Within r2SCAN with semicore states, a Ga atom (bonded to 5 O at 1.88 to 2.16 Å) in amorphous In-Ga-O with In:Ga = 1:2 (quenched structure 5, no defects) (remark: such values missed their lab check; a learned potential made the glass) is found to have a ⁷¹Ga C_Q of 23.7 MHz.
A Ga atom (bonded to 4 O; 3.66 Å from the defect) at an O vacancy holding one H (charge -1; as H on metal; the missing O was bonded to 2 Ga and 1 Zn; nearest metals Ga at 1.2 Å, Ga at 1.8 Å, Zn at 2.1 Å, Ga at 3.4 Å and Ga at 3.7 Å) in amorphous Ga-Zn-O with Ga:Zn = 1:1 was studied in LAK on r2SCAN geometries (remark: such values missed their lab check; a learned potential made the glass; metals trap two of the electrons), where its ⁷¹Ga C_Q equals -20.2 MHz.
A Ga atom (neighbours O at 1.90, 1.91, 1.98 and 1.98 Å; H at 1.59 Å; nearest metal Ga at 2.89 Å; 1.59 Å from the defect) at interstitial H (charge -1; as H on metal; nearest metals Ga at 1.6 Å, Ga at 2.5 Å, Zn at 2.6 Å, Ga at 2.9 Å and Ga at 3.1 Å) in amorphous Ga-Zn-O with Ga:Zn = 2:1 was studied in HSE06 on r2SCAN geometries (remark: such values missed their lab check; a learned potential made the glass; usually not the lowest form at this charge), where its ⁷¹Ga C_Q equals -22.6 MHz and its electric-field-gradient (EFG) asymmetry η equals 0.59.
A Ga atom (bonded to 4 O at 1.82 to 1.89 Å) (the lower in coupling of 2 such) in amorphous In-Ga-Zn-O (In:Ga:Zn = 1:4:1) (quenched structure 6, no defects) was studied in r2SCAN with semicore states (remark: such values missed their lab check; a learned potential made the glass), where its ⁷¹Ga C_Q equals -23.4 MHz.